Simulation summary

With r2SCAN+rVV10, we obtain for Al₂HfGe in I4/mmm an elastic shear modulus of 75 GPa and a modulus of elasticity of 187 GPa. With r²SCAN, we obtain for the (011) surface of Au3Sb in Pmmn an electron work function of 4.79 eV. With r²SCAN, we obtain for Fe₂Mn₁₃ in P-1 a minimum site-exchange energy of two unlike atoms of 0.15 eV. Calculations on the (001) surface of CaSc2O4 in Pnma with r²SCAN yield an adsorption energy (Ead) of an intact H₂O molecule with the exchange-correlation functional employed of -0.79 eV. Calculations on AlInS₃ in P6₁ with r²SCAN yield a bulk elastic modulus of 32 GPa. As measured, K2SiF6 (Fm-3m) has a formation enthalpy of -2956 kJ/mol (298 K). Calculations on cubic K₂SiF₆ with r2SCAN+rVV10 yield a ΔEf of -3.46 eV/atom. With r²SCAN, we obtain for V₂TiC₃ in Immm a ρ of 5.54 g/cc, an energy relative to competing phases of 50 meV per atom, an atomization energy per atom of 6.83 eV/atom and a Fermi-level density of states of 0.41 per eV per atom. With r²SCAN, we obtain for Nb3Mo7 in C2/m a total magnetic moment per atom of 0.00 Bohr magnetons per atom. Calculations on Sn₁₅TiS₃₂ in R-3m with r2SCANh yield a calculated bandgap of 1.82 eV. Calculations on TlSc₂P in R-3m with r2SCAN+rVV10 yield a cell volume per atom of 21.8 Å^3/atom. With r²SCAN, we obtain for Y7FeAl24O48 in C2 (remark: the magnetic order is undecided) a total magnetic moment per atom of 0.06 Bohr magnetons per atom. With r2SCAN+rVV10, we obtain for the (100) surface of BaHoAgS3 in C2/m a γ_surf of 0.59 J/m^2. Calculations on zinc-blende InSb (110) in F-43m with r²SCAN (remark: on (110), nearest to In and Sb) yield an adsorption energy ΔE_ads of CH₄ dissociated into neighboring fragments, calculated with r2SCAN of 1.16 eV. With r²SCAN, we obtain for Ti3P-type La₃Ge a ρ of 6.28 g/cc, an energy relative to competing phases of 11 meV per atom, an atomization energy per atom of 4.49 eV/atom and a Fermi-level density of states of 0.76 per eV per atom. With r²SCAN, we obtain for InPtK₂ in P4/nmm a bulk elastic modulus of 15 GPa. With r2SCAN+D4, we obtain for Li₂Te₂O₅ in P2₁/c a total magnetic moment per atom of 0.00 Bohr magnetons per atom.